Relaxed structures from a DFT study of an N vacancy near the interface of SiO2 on the polar faces of GaN

They can include metastable forms and reference structures, such as a clean host or a free molecule. Learned potentials proposed many of the starting structures, and made any amorphous part.

A periodic cell (Ga158H12N149O146Si66, charge +3), relaxed in HSE06:
531
Lattice="11.0371 11.4701 0 -11.9201 11.4701 0 0.483 -0.349 25.1699" pbc="T T T"
N -9.144 8.846 0.442
N 2.286 8.894 0.409
N -3.003 7.214 0.498
N -3.416 18.604 0.484
N 3.281 5.841 0.614
N -6.894 11.139 0.605
N 4.571 11.126 0.624
N -2.079 4.166 0.663
N 0.133 6.501 0.674
N -6.051 8.019 0.689
O 5.551 8.044 0.678
N -2.499 15.657 0.747
N 5.834 16.345 0.723
N -5.634 16.353 0.718
N 2.821 17.202 0.711
N -0.261 17.94 0.727
N 1.009 3.475 0.772
N -0.782 9.586 0.814
N 7.644 10.278 0.761
N -3.766 10.368 0.84
N -10.044 11.934 0.808
N 1.434 11.967 0.842
N 9.831 12.601 0.814
N -1.219 21.01 0.774
N -1.617 12.676 0.9
N -4.712 13.41 0.895
N -7.808 14.214 0.927
N 0.589 14.949 0.87
N 6.747 13.39 0.952
N 3.686 14.203 0.962
Ga -3.44 5.431 1.243
Ga 1.863 7.095 1.247
Ga -1.222 7.749 1.246
Ga -7.386 9.358 1.229
Ga 2.754 4.024 1.35
Ga -0.352 4.753 1.319
Ga -4.269 8.552 1.326
Ga 3.941 9.442 1.272
Ga -10.441 10.085 1.285
Ga 0.986 10.133 1.326
Ga -8.226 12.363 1.348
Ga 1.502 18.54 1.286
Ga -1.584 19.184 1.267
Ga 0.531 1.693 1.429
Ga -2.49 2.425 1.415
Ga 4.99 6.104 1.407
Ga -6.444 6.207 1.371
Ga 7.367 8.503 1.382
Ga 9.432 10.852 1.425
Ga -5.169 11.587 1.395
Ga 3.23 12.41 1.397
Ga -0.738 16.223 1.423
Ga -3.869 16.862 1.386
Ga -2.04 10.901 1.496
Ga 6.302 11.593 1.457
Ga 0.104 13.197 1.52
Ga -2.94 13.889 1.485
Ga -6.044 14.625 1.529
Ga 5.447 14.681 1.546
Ga 2.346 15.481 1.45
N -3.408 5.496 3.231
N 1.906 7.059 3.213
N -1.219 7.784 3.225
N -7.38 9.327 3.216
N 4.099 9.312 3.191
N -1.659 19.235 3.233
N 0.578 21.54 3.245
N 2.769 4.004 3.288
N -0.325 4.733 3.272
N -6.477 6.259 3.305
N 5.003 6.263 3.286
N -4.281 8.543 3.271
N 7.216 8.514 3.27
N 1.026 10.083 3.271
N 9.403 10.829 3.348
N -5.169 11.603 3.342
N -8.249 12.373 3.309
N 3.237 12.363 3.341
N -0.763 16.2 3.349
N -3.855 16.957 3.299
N 1.475 18.519 3.254
N 0.57 1.681 3.35
N -2.06 10.856 3.411
N 6.313 11.574 3.365
N 0.138 13.156 3.427
N -2.968 13.914 3.409
N 8.522 13.903 3.359
N -6.052 14.673 3.421
N 5.431 14.666 3.447
N 2.335 15.452 3.374
Ga -2.093 4.242 3.943
Ga 3.201 5.775 3.937
Ga 0.116 6.524 3.889
Ga -2.967 7.262 3.928
Ga -6.057 8.055 3.925
Ga 5.426 8.051 3.929
Ga -9.123 8.827 3.929
Ga 2.332 8.817 3.936
Ga -0.743 9.544 3.949
Ga -10.02 11.853 3.937
Ga -0.294 17.998 3.932
Ga -1.172 21.017 3.931
Ga -1.189 1.161 3.996
Ga 0.997 3.476 3.95
Ga -5.147 5.007 3.986
Ga -3.844 10.319 3.976
Ga 7.653 10.314 3.993
Ga -6.939 11.089 3.96
Ga 4.54 11.09 3.989
Ga 1.462 11.855 3.989
Ga -4.733 13.37 4.027
Ga 6.764 13.385 4.013
Ga -7.852 14.162 3.982
Ga 3.651 14.164 4.027
Ga 0.576 14.945 4.024
Ga -2.52 15.697 4.011
Ga -5.603 16.456 4.017
Ga 2.796 17.246 3.963
Ga -3.379 18.721 3.98
Ga -1.629 12.637 4.051
N 0.133 6.522 5.85
N 1.003 3.461 5.879
N -2.101 4.242 5.886
N -5.166 5.003 5.921
N 3.234 5.766 5.866
N -2.967 7.276 5.883
N -6.05 8.052 5.887
N 5.431 8.05 5.874
N -9.127 8.832 5.881
N 2.356 8.829 5.877
N -0.727 9.557 5.89
N -3.841 10.326 5.92
N 7.64 10.315 5.92
N -6.934 11.095 5.911
N 4.546 11.085 5.923
N -10.028 11.853 5.884
N 1.455 11.852 5.923
N 9.847 12.624 5.933
N -4.747 13.391 5.947
N 6.739 13.382 5.934
N -7.845 14.171 5.921
N 0.562 14.933 5.941
N -2.543 15.715 5.935
N -5.614 16.475 5.933
N 2.794 17.234 5.898
N -0.308 17.994 5.884
N -3.407 18.743 5.91
N -1.173 21.026 5.875
N -1.631 12.634 5.98
N 3.64 14.162 5.96
Ga 0.596 1.674 6.545
Ga 2.746 3.993 6.544
Ga -0.325 4.728 6.512
Ga 1.906 7.036 6.499
Ga -1.205 7.788 6.532
Ga 9.425 10.818 6.547
Ga -8.274 12.366 6.542
Ga 8.507 13.921 6.527
Ga 1.476 18.513 6.515
Ga -3.416 5.508 6.587
Ga -6.485 6.274 6.579
Ga 4.981 6.272 6.579
Ga -4.286 8.545 6.568
Ga 7.193 8.544 6.584
Ga -7.363 9.314 6.57
Ga 4.113 9.308 6.581
Ga 1.014 10.081 6.583
Ga -2.063 10.815 6.556
Ga -5.166 11.597 6.571
Ga 6.32 11.6 6.574
Ga 3.209 12.365 6.573
Ga 0.156 13.144 6.589
Ga -2.98 13.918 6.56
Ga -6.069 14.683 6.565
Ga 5.425 14.69 6.562
Ga 2.316 15.468 6.575
Ga -0.762 16.203 6.557
Ga -3.862 16.975 6.618
Ga -1.636 19.266 6.552
Ga 0.576 21.555 6.566
N -0.334 4.712 8.448
N 1.931 7.042 8.416
N 8.484 13.92 8.446
N 1.488 18.516 8.435
N 0.607 1.668 8.495
N 2.717 4.01 8.475
N -3.443 5.505 8.542
N 4.99 6.271 8.526
N -1.212 7.794 8.477
N -4.278 8.554 8.524
N 7.198 8.552 8.53
N -7.351 9.315 8.536
N 4.131 9.31 8.538
N 1.019 10.088 8.546
N -2.04 10.806 8.493
N 9.437 10.807 8.483
N -5.155 11.606 8.516
N 6.325 11.605 8.516
N -8.279 12.372 8.485
N 3.204 12.367 8.509
N 0.169 13.136 8.532
N -2.997 13.923 8.474
N -6.078 14.698 8.498
N 5.406 14.697 8.498
N 2.278 15.479 8.505
N -0.777 16.184 8.487
N 4.551 17.741 8.532
N -1.653 19.268 8.491
N 0.574 21.562 8.534
N -3.887 16.977 8.563
Ga 0.159 6.515 8.993
Ga -1.649 12.638 9.024
Ga 9.831 12.642 9.006
Ga -0.278 17.989 9.016
Ga -2.102 4.218 9.118
Ga 2.335 8.79 9.142
Ga -6.934 11.133 9.118
Ga 4.548 11.129 9.131
Ga -4.757 13.414 9.134
Ga 6.727 13.418 9.128
Ga -7.874 14.196 9.057
Ga 3.613 14.196 9.069
Ga -2.545 15.689 9.149
Ga 1.894 20.268 9.142
Ga 0.974 3.457 9.176
Ga 3.213 5.768 9.174
Ga -2.964 7.28 9.193
Ga -6.015 8.026 9.203
Ga 5.462 8.022 9.214
Ga -0.729 9.537 9.211
Ga -3.803 10.337 9.166
Ga 7.678 10.34 9.167
Ga -10.014 11.866 9.218
Ga 1.468 11.861 9.242
Ga 0.537 14.927 9.207
Ga -5.657 16.452 9.25
Ga 5.826 16.454 9.243
Ga 2.777 17.243 9.185
Ga -3.404 18.753 9.208
Ga -1.167 21.013 9.212
N 0.224 6.518 10.854
N -1.685 12.652 10.894
N 9.793 12.654 10.876
N -7.934 14.229 10.935
N 3.547 14.226 10.946
N -0.221 17.99 10.877
N -2.122 4.206 11.052
N 3.229 5.763 11.092
N 2.377 8.797 11.081
N -3.736 10.368 11.106
N 7.743 10.369 11.105
N 4.535 11.148 11.104
N -6.946 11.153 11.093
N -4.797 13.426 11.072
N 6.683 13.428 11.07
N -2.565 15.678 11.082
N 2.784 17.237 11.103
N 1.933 20.276 11.086
N 0.894 3.428 11.19
N -2.969 7.268 11.162
N -5.994 8.055 11.212
N 5.485 8.051 11.22
N -0.686 9.482 11.242
N 0.453 14.899 11.22
N -3.41 18.743 11.172
N -1.129 20.958 11.24
N -9.991 11.878 11.266
N 1.49 11.873 11.287
N -5.704 16.426 11.252
N 5.772 16.427 11.252
Ga -7.348 9.344 11.468
Ga 4.128 9.339 11.476
Ga -0.377 4.843 11.595
Ga -0.818 16.316 11.625
Ga 0.432 1.572 11.695
Ga -1.131 7.59 11.666
Ga -1.939 10.905 11.676
Ga 9.541 10.911 11.67
Ga -5.12 11.629 11.692
Ga 6.36 11.631 11.691
Ga -8.173 12.519 11.722
Ga 3.308 12.518 11.745
Ga -0.009 13.038 11.715
Ga -3 13.881 11.663
Ga 8.482 13.887 11.652
Ga -6.202 14.588 11.722
Ga 5.276 14.589 11.726
Ga -1.573 19.067 11.679
Ga 2.712 3.995 11.778
Ga -3.459 5.449 11.764
Ga 1.894 6.996 11.775
Ga 2.277 15.468 11.791
Ga -3.903 16.925 11.781
Ga 1.454 18.475 11.785
Ga -4.207 8.619 11.876
Ga 7.273 8.622 11.882
Ga 1.097 10.028 11.92
Ga 0.654 21.508 11.918
Ga 4.912 6.267 11.963
Ga 4.469 17.746 11.962
O -0.861 6.054 13.04
O -1.305 17.529 13.068
O -0.961 11.804 13.177
O 10.525 11.816 13.163
O -7.032 13.54 13.197
O 4.416 13.522 13.208
H 2.715 3.923 13.307
H 1.676 6.936 13.288
H 2.3 15.394 13.318
H 1.229 18.42 13.297
O -5.283 11.296 13.425
O 6.209 11.322 13.43
O -2.985 13.453 13.42
O 8.511 13.469 13.411
O -3.293 5.296 13.551
O -3.752 16.828 13.572
O -4.072 8.941 13.663
O 7.413 8.959 13.666
O 1.489 9.746 13.656
O -10.019 9.782 13.664
O 4.793 6.395 13.784
O 4.324 17.912 13.778
Si -1.876 5.578 14.236
Si -2.102 12.396 14.245
Si 9.391 12.411 14.238
Si -2.329 17.064 14.261
Si -4.407 10.355 14.386
Si 7.083 10.376 14.385
O -2.983 11.117 14.726
O 8.509 11.134 14.725
Si -6.962 13.896 14.807
Si 4.488 13.897 14.816
O -1.317 4.252 14.94
O -5.862 15.105 14.908
O 5.58 15.112 14.877
O 3.155 8.061 14.953
Si -9.122 9.511 14.96
Si 2.385 9.479 14.952
O -7.935 10.627 14.96
O 3.551 10.618 14.961
O -1.812 15.714 14.957
O 2.647 19.544 14.962
Si 3.934 6.658 15.128
Si 3.456 18.157 15.12
O 2.821 5.472 15.298
O -1.875 6.815 15.277
O -8.415 14.375 15.321
O 2.366 16.947 15.283
O -2.291 18.283 15.328
O 3.045 14.38 15.358
O -0.892 1.686 15.454
O -1.353 13.148 15.46
O 0.515 14.972 15.641
O 0.982 3.497 15.698
O -5.375 10.237 15.693
O 6.118 10.254 15.694
O -6.496 12.66 15.721
O 4.964 12.665 15.735
Si -0.587 3.209 15.926
Si 2.493 4.017 15.918
Si -1.045 14.673 15.92
Si 2.017 15.503 15.911
O -4.148 5.853 16.023
Si -6.738 11.073 15.96
Si 4.745 11.072 15.96
O -4.524 17.271 16.095
Si -5.138 15.751 16.206
Si 6.3 15.797 16.16
O 1.515 9.576 16.298
O 1.055 21.116 16.312
Si -2.988 6.94 16.428
O 4.795 6.738 16.546
O -6.726 6.782 16.535
Si -3.39 18.389 16.493
O -3.306 8.518 16.649
O 8.172 8.49 16.714
O -4.022 14.72 16.738
O 7.44 14.791 16.69
O -0.999 9.866 16.86
O -1.463 21.342 16.874
O 5.152 15.917 17.303
O -6.282 15.883 17.35
O -1.15 3.356 17.456
O 2.647 4.128 17.5
Si -2.479 9.641 17.485
Si 0.475 9.595 17.5
Si 8.991 9.64 17.519
O -7.225 10.808 17.48
O 4.261 10.779 17.478
O -1.568 14.815 17.466
O 2.085 15.646 17.498
Si 0.014 21.076 17.512
O 8.063 10.95 17.708
O -3.394 10.96 17.691
Si 5.277 5.908 17.876
O -2.403 6.466 17.86
Si 4.794 17.407 17.852
O -2.799 17.941 17.935
Si -2.68 3.219 18.025
Si -3.085 14.645 18.062
O 0.529 8.184 18.317
O 0.071 19.633 18.272
O 0.886 10.799 18.524
O -10.65 10.778 18.586
O -4.914 6.421 18.698
O 6.603 6.398 18.736
O 8.101 13.299 18.792
Si 2.742 4.87 18.905
O 4.068 5.808 18.94
O -3.31 13.267 18.855
Si 2.251 16.363 18.91
O 3.576 17.299 18.907
O -2.122 9.184 19.006
Si -7.042 11.305 19.002
Si 4.419 11.29 18.995
Si -3.92 11.781 18.998
Si 7.537 11.81 18.986
O -3.143 4.36 19.088
Si -3.377 5.965 19.054
O 9.37 9.223 19.052
O -3.547 15.8 19.118
Si -3.786 17.402 19.099
O 1.461 5.814 19.188
O -5.511 11.788 19.157
O 5.95 11.757 19.184
O 3.503 12.612 19.222
O -7.97 12.616 19.26
O 0.97 17.29 19.276
Si 0.986 7.3 19.592
Si 0.522 18.811 19.59
O 2.848 3.65 19.939
O 2.42 15.122 19.916
O -7.433 10.062 19.997
O 4.012 10.059 20.01
Si 0.719 11.325 20.046
Si -10.75 11.314 20.111
Si -8.839 13.565 20.247
Si 2.641 13.565 20.212
O 1.804 19.555 20.225
O 1.606 1.393 20.298
O 2.256 8.037 20.285
O -3.355 11.057 20.345
O 1.169 12.864 20.269
Si -2.07 10.087 20.351
Si 9.382 10.131 20.394
O 8.142 11.15 20.351
O -2.893 6.609 20.451
O -0.808 11.088 20.486
O -3.32 18.011 20.535
O -0.25 7.12 20.649
O 10.699 11.032 20.625
O -0.731 18.75 20.657
Si -8.587 9.389 20.921
Si 2.85 9.39 20.927
O 1.659 10.467 21.047
O -9.756 10.493 21.082
Si -1.719 7.352 21.274
Si -2.199 18.896 21.294
O -2.008 8.934 21.468
O 9.248 8.961 21.508
O 3.5 13.646 21.587
O -7.979 13.686 21.62
O -8.178 8.918 22.433
O 4.823 11.471 22.38
O -6.569 11.551 22.373
O 3.251 8.977 22.49
O -1.808 6.748 22.814
Si -7.152 12.972 22.77
Si 4.324 12.975 22.756
O -2.205 18.406 22.888
O 5.057 4.815 23.357
O 2.475 5.496 23.417
O -5.733 8.969 23.432
O 1.013 7.785 23.532
O 5.544 13.695 23.542
O -5.968 13.817 23.546
O 4.551 15.979 23.473
O 0.77 19.09 23.5
O -1.635 2.206 23.562
O -3.068 4.37 23.6
O -0.327 4.574 23.553
O 7.164 6.707 23.618
O -2.187 13.779 23.629
O -0.854 16.167 23.575
O 1.952 16.447 23.568
O 1.018 1.006 23.665
O -4.48 6.571 23.658
Si 2.214 8.8 23.748
O 9.588 10.475 23.723
O -3.422 16.136 23.749
O 4.585 7.253 23.826
O -3.144 8.653 23.826
O 6.677 9.201 23.755
O 1.606 10.294 23.848
Ga -5.883 10.705 23.792
O -1.593 10.69 23.813
O -4.143 11.252 23.828
O 0.627 12.744 23.766
O 3.844 18.391 23.81
Si 1.945 20.135 23.762
Ga 0.762 5.988 23.87
Si -2.931 7.07 23.93
O -9.766 10.147 23.872
Ga 5.536 10.972 23.913
O 7.255 11.574 23.923
O -8.302 12.569 23.904
O 3.206 12.58 23.928
Ga 6.209 15.458 23.938
Si -3.22 17.81 23.949
Si -1.629 3.741 24.004
Si 3.917 5.703 23.998
Ga 10.305 12.204 24.007
Ga -5.408 15.49 24.002
Ga 0.449 17.37 23.951
Si -5.72 7.561 24.091
Si 6.067 7.729 24.141
Ga -1.112 12.389 24.101
Si -2.005 15.257 24.145
Si 3.394 16.844 24.087
Si -3.047 10.184 24.243
Si 8.089 10.264 24.21
Si -9.631 11.708 24.218
Si 1.826 11.83 24.26
H 1.461 3.067 24.922
H -0.775 20.721 24.925
H -0.355 9.351 24.968
H -4.233 12.996 25.043
H 1.082 14.549 25.018
H 7.204 12.992 25.099
H -7.242 13.829 25.086
H 4.249 13.871 25.118
